A (110)-oriented surface of AsCuO4 (I4_1md, No. 109) (9.0 Å film) was studied in PBEsol+DMFT, where its computed band gap equals 0.00 eV.

Within HSE06, Mg substituting for V in VIr3 (Pm-3m) (12.5% Mg) is found to have an average DOS within approximately ±0.4 eV of the Fermi level of 0.372 states/eV per atom.

Within r²SCAN, TiW2 (I4/mmm, No. 139) is found to have a lattice parameter along the a axis of 3.164 Å, a unit-cell parameter c of 9.550 Å, a ρ_calc of 14.44 g cm⁻³, a mean distance to the closest neighbouring atom of 2.711 Å and a minimum distance between any two atoms of 2.676 Å.

Within r²SCAN, titanium replacing vanadium in LiN2V (I-42d, No. 122) (1 in 10) is found to have a lattice parameter along the a axis of 4.641 Å, a unit-cell parameter c of 8.444 Å, an average of the 4 shortest interatomic distances from the doping site of 1.904 Å and a change in average atomic volume of 1.126 %.

Within rev-vdW-DF2, tin replacing copper in Al2CuO4 (I4_1/amd, No. 141) (1 in 4) is found to have an average DOS within approximately ±0.4 eV of the Fermi level of 0.404 states/eV per atom, a spin polarization near the Fermi level of -45.84 %, a total spin moment m_s of the cell of 1.03 Bohr magnetons and a highest spin magnetic moment among all atomic sites of 0.303 Bohr magnetons.

Within GGA-PBEsol, Cr3O8Zn2 (C2/m, No. 12) is found to have a net spin moment of 0.46 Bohr magnetons per atom.

Within HSE06, La2Mn3P4Rh (P-4m2, No. 115) is found to have an average DOS within approximately ±0.4 eV of the Fermi level of 0.384 states/eV per atom.

Within HSE06, MnRh2Zr (Fm-3m, No. 225) is found to have an average DOS within approximately ±0.2 eV of the Fermi level of 0.233 states/eV per atom, a spin polarization near the Fermi level of 33.34 % and a highest spin magnetic moment among all atomic sites of 4.367 Bohr magnetons.